## coesite (SiO2)
r2SCAN meta-GGA results
root-mean-square displacement of Si along one axis at 0 K: 0.041 Å
root-mean-square displacement of O along one axis at 0 K: 0.058 Å

## Ag2GaAlTe4 (I-4), holes
r2SCAN+SOC results
(S²σ/τ)_max at room temperature subject to abs(S) ≥ 100 μV/K: 5.3 ×10¹⁰ W/(m K² s)

## dolomite-type BaSn(BO3)2, evaluated at temperature T = 300 K
r2SCAN meta-GGA results
cubic force at classical thermal amplitudes (% of harmonic): 14
percent 4-phonon contribution to τ⁻¹ of heat-carrying phonons: 16
Wigner coherence term as a percentage of total κL: 6

## GdVO3 (Pnma)
r2SCAN+U results
average linear coefficient of thermal expansion (CTE) at 100 K: 2.8 ×10⁻⁶ K⁻¹
average linear coefficient of thermal expansion (CTE) at 200 K: 5.6 ×10⁻⁶ K⁻¹
average linear coefficient of thermal expansion (CTE) at room temperature: 7.1 ×10⁻⁶ K⁻¹
average linear coefficient of thermal expansion (CTE) at 400 K: 7.8 ×10⁻⁶ K⁻¹
average linear coefficient of thermal expansion (CTE) at 500 K: 8.2 ×10⁻⁶ K⁻¹
average linear coefficient of thermal expansion (CTE) at 700 K: 8.6 ×10⁻⁶ K⁻¹

## NaLiAl2Te4 (I-4)
r2SCAN+rVV10 results
u_rms,∥c(Te, 298 K): 0.170 Å
square root of the mean-square displacement (MSD) of Te along an axis normal to c at 298 K: 0.146 Å

## BaCo(CO3)F2 (No. 173)
r2SCAN+U and HSE06 results
electronic contribution to the dielectric constant: 2.78
ionic dielectric constant ε_ion: 7.09
RI: 1.67
optical birefringence: 0.116
reflectivity below the band gap: 0.063
electronic dipole polarizability: 8.97 Å³ per formula unit

## Bi4SnTe7 (P-3m1)
r2SCAN+SOC results
remark: The undoped crystal's own electrons and holes change the coefficient by 10 μV/K or more up to 10¹⁹ per cm³ at 300 K, up to 10²⁰ at 600 K and up to 10²⁰ at 900 K, and the second set's often at heavier doping and lower temperature too. Those values, of which some even have their sign reversed, hang on the gap, and on giving electrons and holes the same relaxation time. r2SCAN usually makes a gap too narrow. HSE06 gives these bands a gap of 0.06 eV
intrinsic carrier concentration at room temperature: 5.8e+18 cm^-3
intrinsic carrier concentration at 600 K: 2.9e+19 cm^-3
intrinsic carrier concentration at 900 K: 6.8e+19 cm^-3

## ZrPtAl (No. 190)
r2SCAN meta-GGA results
resistivity ρa at room temperature: 600 μΩ-cm
ρ (I ∥ c) at room temperature: 91 μΩ-cm